DFT results

crystal, symmetry, method, result
Cd₂UBa₂As₄, No. 12, r2SCAN+rVV10, "electrons per atom (filled shells, Ba 5p) 6.0; band centre from the Fermi level (filled shells, Ba 5p) -13.98 eV; electrons per atom (filled shells, U 6d) 2.6; electrons per atom (filled shells, U 5f) 3.0; band centre from the Fermi level (filled shells, U 5f) -0.87 eV; electrons per atom (filled shells, Cd 4d) 10"
VMn₅O₁₂, No. 12, r2SCAN+U+rVV10, calculated band gap 1.0 eV
C₁₄H₁₃ClHgN₄O₃, No. 9, r2SCAN+rVV10, formation energy -0.1 eV per atom
NiMg, No. 194, DFT-r2SCAN, interband ε2 (0.5 eV) 93; interband ε2 (0.75 eV) 42; interband ε2 (1 eV) 30; interband ε2 (1.25 eV) 27; interband ε2 (1.5 eV) 26; interband ε2 (2 eV) 14
HgRb₆Se₄, No. 186, r2SCAN+rVV10, "electrons per atom (filled shells, Rb 4p) 6.0; band centre from the valence band top (filled shells, Rb 4p) -10.79 eV; electrons per atom (filled shells, Hg 5d) 10; band centre from the valence band top (filled shells, Hg 5d) -5.78 eV; electrons per atom (filled shells, Se 4p) 5.3; band centre from the valence band top (filled shells, Se 4p) -0.70 eV"
1T-Gd₂CCl₂, -, r2SCAN+rVV10, distance to the next valence band of its spin 0.00 eV
Sc₂Y₆La, No. 189, DFT-r2SCAN, quadrupole coupling size (Sc) 0.603 MHz; highest NQR line (Sc) 0.129 MHz
HfCr₂Na₂S₆, No. 12, DFT-r2SCAN, distance to the next valence band of its spin 0.00 eV